DFT results

Formula; Space group; System; Theory; Remark; Result; lab value
tetragonal BaSnF₄; -; ultrathin sheet, 1-layer-thick film; PBE+D3; -; theoretical lowest direct band-gap energy E_dir 4.531 eV; -
L12 Au3Ni; Pm-3m; (111) surface, 4.6 Å film; DFT (PBE); -; vacuum work function 5.35 eV; -
monoclinic ordered CoGe₀.₅Si₀.₅; P2₁, no. 4; -; DFT (r2SCAN); -; "lattice constant a 4.477 Å; b lattice parameter 4.478 Å; unit cell dimension c 4.490 Å; theoretical density 8.065 g/cc; average distance from each atom to its closest neighbor 2.319 Å; lattice parameter β (conventional cell) 90.55 °"; -
Pd4Se; P-421c; (001) surface, 8.5 Å film; DFT (r2SCAN); -; "average distance from each atom to its closest neighbor 2.458 Å; extent of the slab's atomic coordinates along the surface normal 7.039 Å; shortest interatomic distance d_min 2.433 Å"; -
rhombohedral Mo₃IrO₈; R-3, no. 148; neutral Mo vacancy, 24-atom host supercell, chemical potentials taken from the elemental phases; DFT (r2SCAN); doubtful: it includes the strain energy of another functional's geometry; energy of formation 4.13 eV; -
GaSe; -; ultrathin sheet; DFT (r2SCAN); -; ionization potential (IP) 6.12 eV; -
cubic Co₃RuSi₈; Pm-3m, no. 221; -; DFT (PBEsol); -; DOS near E_F (about ±0.4 eV) 0.414 states/eV per atom; -
tetragonal PtS; P4₂/mmc, no. 131; -; LAK; doubtful: it includes the strain energy of another functional's geometry; formation energy per atom -0.67 eV atom⁻¹; formation enthalpy = -81.6 kJ/mol (cooperite)
rhombohedral TiNbRu₄Al₂(10-10); R-3m, no. 166; 6.3 Å thin film; PET-OMat-S (machine-learned potential); -; surface formation energy 2.67 J/m^2; -
triclinic Ca₃CdC₄O₁₂; P-1, no. 2; -; DFT (PBE); doubtful: the cell and its end members may not have kept one structure; mixing energy relative to CaCO₃ and CdCO₃ in the Pnma structure -1.525 meV/atom; -
monoclinic Nb₃Mo₄; C2/m, no. 12; -; PBE+rVV10L; -; DOS near E_F (about ±0.2 eV) 0.536 states/eV per atom; -
ScGa2AlN4; P-42m; Ge substituting for Al, 1 in 4; DFT (PBE); -; energy of substitution 3.74 eV; -
monoclinic RuCo(001); P2/m, no. 10; 6.4 Å thin film; MACE-MPA-0 (machine-learned potential); -; surface formation energy 2.15 J/m^2; -
InP(110); -; 10.5 Å thin film; DFT (r2SCAN); doubtful: it includes the strain energy of another functional's geometry; surface formation energy 0.72 J/m^2; surface energy = 0.86 J/m² (single crystal, (110) face, indentation bend fracture)
trigonal Sc₂InN₃; P-3m1, no. 164; Ge incorporated on the In sublattice, +3% (0001) biaxial strain ({111} of the parent cubic lattice), 1 out of 4 replaced; DFT (LDA); -; "lattice constant a 3.287 Å; unit cell dimension c 7.523 Å; mean dopant–neighbour distance over the 6 closest atoms 2.213 Å; ΔV_atom/V_atom -0.585 %"; -
RuRhO4; P21/c; -; DFT (PBE); -; "lattice constant a 5.501 Å; b lattice parameter 4.527 Å; unit cell dimension c 5.515 Å; lattice parameter β (conventional cell) 111.1 °"; -
CsCl-type CsI(110); Pm-3m, no. 221; 9.9 Å thin film; HSE06@PBE; -; ionization potential (IP) 5.57 eV; CsI (Pm-3m): ionisation energy = 6.45 eV (photoelectric threshold)
trigonal ordered Hg₀.₅Zn₀.₅Se(11-20); P3m1, no. 156; 6.2 Å thin film; DFT (PBEsol); -; ionization potential (IP) 5.71 eV; -
rhombohedral RbKSn₂O₃; R-3m, no. 166; neutral O vacancy, biaxially strained by +1% in the (0001) plane (ordered-cell indices), supercell of 28 atoms; LAK; -; "theoretical widest gap in the density of states around E_F 0.704 eV; theoretical energy of the lowest unoccupied state relative to the highest occupied state 0.704 eV"; -
rock-salt AgCl; Fm-3m; (001) surface, 10.9 Å film; PBE0@PBE; -; theoretical energy band gap 3.33 eV; bulk AgCl (rock-salt, Fm-3m): band gap = 3.2 eV (300 K, indirect)
trigonal In₂GaSbAs₂; P3m1, no. 156; Ge incorporated on the Ga sublattice (next to 3 As and 1 Sb), on 1 of 6 sublattice sites; PW91; doubtful; "total spin magnetic moment of the cell 0.000 Bohr magnetons; maximum local spin moment 0.000 Bohr magnetons"; -
monoclinic Ir₄Pd(100); C2/m, no. 12; 11.9 Å thin film; DFT (r2SCAN); -; vacuum work function 5.38 eV; -
orthorhombic WV₃O₈; Pmm2, no. 25; -; DFT (r2SCAN); -; formation energy per atom -2.43 eV atom⁻¹; -
orthorhombic In₄PAs₂Sb; Amm2, no. 38; neutral In vacancy (next to 2 As and 2 P), 32-atom host supercell, chemical potentials taken from the elemental phases; PBEsol+D3; doubtful: it includes the strain energy of another functional's geometry; energy of formation 3.69 eV; -
Ba2N; R-3m; (11-20) surface, 7.9 Å film; DFT (r2SCAN); -; vacuum work function 1.85 eV; -
Si3As4; P-43m; -; PET-OMAD-S (machine-learned potential); -; bulk modulus B 61 GPa; -
TiGaCl6; R3; sheet, 1 layer; rVV10; -; maximum local spin moment 0.635 Bohr magnetons; -
orthorhombic In₂GaSb₃(100); Imm2, no. 44; 6.8 Å thin film; DFT (r2SCAN); -; "average distance from each atom to its closest neighbor 2.723 Å; extent of the slab's atomic coordinates along the surface normal 5.132 Å; shortest interatomic distance d_min 2.635 Å"; -
Mg5ZnO6; Cmmm; Sb substituting for Mg (site 2 of 3), 1 in 10; PET-MAD-S 1.6 (machine-learned potential); -; energy of substitution 8.27 eV; -
marcasite-type RuP₂; Pnnm, no. 58; Mn incorporated on the Ru sublattice, on 1 of 8 sublattice sites; r²SCAN+rVV10; -; "total spin magnetic moment of the cell 1 Bohr magnetons; maximum local spin moment 1.201 Bohr magnetons"; -
GaVC2; R3m; Ti substituting for V, 1 in 7; DFT (PBEsol); -; "theoretical widest gap in the density of states around E_F 0.649 eV; theoretical energy of the lowest unoccupied state relative to the highest occupied state 0.000 eV"; -
monoclinic ordered Ta₀.₅Nb₀.₅C(100); C2/m, no. 12; 15.7 Å thin film; DFT (PBEsol); -; theoretical energy band gap 0.00 eV; -